- Mg8V15O29(BO3) (P1): r2SCAN+U bulk modulus 166 GPa
- MnPdSb4 (No. 10): r2SCAN largest atom-resolved magnetic moment 3.46 Bohr magnetons, net magnetization 0.00 T, spin polarization ratio at the Fermi energy (absolute value) 0.00 %, min(E_non-FM) − EFM -78 meV per magnetic atom
- KSc3Zr2N6 (No. 164): r2SCAN theoretical density 4.77 g/cm^3, E_hull (compound itself excluded from the hull) 4 meV per atom, E_coh 6.27 eV/atom
- Co3CuGe4 (Pm): PBEsol calculated band gap 0.0 eV
- Te7O6F30 (No. 2), (001) face: r2SCAN+rVV10 surface energy σ 0.1 J/m^2
- CaSb2O4 (P42/mbc): r2SCAN+rVV10 heat of formation -2.0 eV/atom
- Sr3Ca2As3 (No. 193): r2SCAN+rVV10 shear modulus 28 GPa, elastic modulus (E) 69 GPa
- Ba7(BO3)3(PO4)Te (No. 186): r2SCAN heat of formation -2.9 eV/atom
- Cs2MgGe (No. 63), (100) face: r2SCAN surface energy σ 0.2 J/m^2
- BaCa3Te2Se2 (P4/nmm), (110) surface: r2SCAN+rVV10 surface energy σ 0.4 J/m^2
- GaVI3 (No. 161): HSE06 calculated band gap 2.6 eV
- In17RuWMo2O36 (No. 1): r2SCAN theoretical density 7.17 g/cm^3, E_coh 4.79 eV/atom
- Mn3Co2As5 (No. 166): r2SCAN shear modulus 54 GPa, elastic modulus (E) 139 GPa
- Li4PtAg4Sn3 (P31m): r2SCAN heat of formation -0.3 eV/atom
- Lu2GeO5 (C2/c), (101) surface: r2SCAN surface energy σ 1.2 J/m^2
- Cs2SnTe4 (No. 12): r2SCAN+rVV10 theoretical density 4.72 g/cm^3, E_coh 2.89 eV/atom [measured: Cs2SnTe4 (orthorhombic): density 5.04 g/cm³ (single crystal, calculated from lattice parameters, X-ray)]